Computed values

crystal & space group & theory & hole effective mass in the heaviest direction [m0] & energy separation between the highest and second-highest valence bands at the VBM k-point [eV] & smallest splitting between the lowest and next conduction bands near the conduction band minimum [eV] & minimum VB1–VB2 splitting over states near the VBM [eV] & magnitude of the exchange splitting of the conduction band edge [eV] & splitting between the spin-up and spin-down valence band maxima [eV] \\
\hline
SrZn2P2 & P-3m1 & DFT (r2SCAN) & 0.72 & 0.00 & 1.71 & 0.00 & 0.00 & 0.00 \\